Within PBEsol, a neutral Zr vacancy in Zr3SnTe8 (P63mc) (24-atom cell, from the pure elements) is found to have a formation energy of 3.21 eV.
S on a lattice site (SC) in rhombohedral graphite (carbon) (1 in 64) was studied in rVV10, where its energy of substitution equals 3.93 eV.
Within HSE06, the (11-20) face of ordered Hg0.6Zn0.4Te (No. 160) (4.5 Å film) is found to have an E_surf of 0.12 J m-2.
The (110) face of Ba8Pt3Pd2 (No. 12) (7.6 Å film) was studied in HSE06 (remark: doubtful: the differences between the cells may be largely numerical noise or rounding), where its WF equals 2.25 eV.
Within BEEF-vdW, Ca3Pd2 (No. 148) is found to have an average DOS within approximately ±0.4 eV of the Fermi level of 0.442 states/eV per atom.
Within HSE06, a neutral vacancy on the Pd sublattice (VPd) (next to 8 Pd and 4 Ta) in TaPd7 (No. 12) (32-atom cell) is found to have an average DOS within approximately ±0.4 eV of the Fermi level of 0.318 states/eV per atom.
The (010) face of SrSn5 (No. 71) (6.9 Å film) was studied in r2SCAN (remark: doubtful: the k-mesh, or the interpolation on it, may be too coarse), where its WF equals 4.02 eV.
Within HSE06, CaMg2ZnN (No. 123) is found to have a calculated electronic band gap of 0.00 eV.
Within r2SCAN, P on the B site (PB) in BaIrRhB2 (No. 119) (1 in 10) is found to have a cell parameter a of 3.926 Å, a c of 11.58 Å, a doped-site bond distance d_avg, averaged over the 4 nearest neighbours of 2.320 Å and a ΔV_atom/V_atom of 1.267 %.
A neutral vacancy on the Se sublattice (VSe) in InSeS (No. 14) (24-atom cell, from the pure elements) was studied in SevenNet-l3i5 (machine-learned potential), where its formation energy equals 0.44 eV.
Within HSE06, ScCu5 (No. 216) is found to have a Poisson's ratio from the Hill-averaged bulk and shear moduli of 0.343.
A two-dimensional structure of SrTl2O2 (No. 166) (2 layers) was studied in LDA, where its valence band maximum below the vacuum level equals 5.29 eV.